DFT results

compound  case  theory  remark  result
amorphous HfO2 with 6.7 OH per nm²  reaction O-H* + GaCl3 → O-GaCl2* + HCl at a full inhibitor layer of aniline (bound by aniline + OH* → C6H6N* + H2O; 4.2 per nm²), 1.19 nm² cell, gas at 10 Pa  transition-state theory on HSE06-D3(BJ)//r2SCAN+rVV10  not checked against measurements; one patch of a glass that a learned potential made; with estimated vibrations  log10 of the net rate per site in s⁻¹, ignoring competing reactions (150 °C) -8.2; log10 of the net rate per site in s⁻¹, ignoring competing reactions (250 °C) -6.8; log10 of the net rate per site in s⁻¹, ignoring competing reactions (350 °C) -5.9
clean TiN(100)  tris(cyclopentadienyl)lanthanum adsorbed on a full inhibitor layer of butanethiol (bound by BuSH → C4H9S* + ½ H2; 5.6 per nm²), 10 Pa gas pressure, 1.78 nm² cell  transition-state theory on rev-vdW-DF2//r2SCAN+rVV10  not checked against measurements; the reference layer relaxed to a lower form; with estimated vibrations  log10 of the equilibrium fractional coverage by the intact molecule, ignoring reactions (250 °C) -8.6